According to r2SCAN molecular dynamics, the recoil ejection of Cl from the surface of reconstructed, initially unterminated m-HfO2(001) with 2 Cl substituting for each O (2.8 per nm²) (Cl atom 2.26 Å below the topmost atom, with 3 Cl-Hf bonds to the surface, 7.568 eV recoil along the outward surface normal, 1.06 nm² cell, 0 K, single trajectory) has a magnetic moment within the Cl's atomic spheres (at 8.37 fs) of 0.00 μB, a magnetic moment within the Cl's atomic spheres (at 17.2 fs) of 0.00 μB, a magnetic moment within the Cl's atomic spheres (at 25.15 fs) of 0.00 μB, a magnetic moment within the Cl's atomic spheres (at 35.73 fs) of 0.00 μB, a magnetic moment within the Cl's atomic spheres (at 47.66 fs) of 0.00 μB and a magnetic moment within the Cl's atomic spheres (at 58.66 fs) of 0.00 μB.
According to r2SCAN molecular dynamics, the recoil ejection of Cl from the surface of monoclinic-phase ZrO2 (-111), bare prior to replacing O with 2 Cl (0.8 per square nanometre) (Cl atom 0.16 Å below the topmost atom, with 2 Cl-Zr bonds to the surface, 6.208 eV recoil along the outward surface normal, 1.33 nm² cell, 0 K, single trajectory) has a magnetic moment within the Cl's atomic spheres (at 85.04 fs) of 0.00 μB.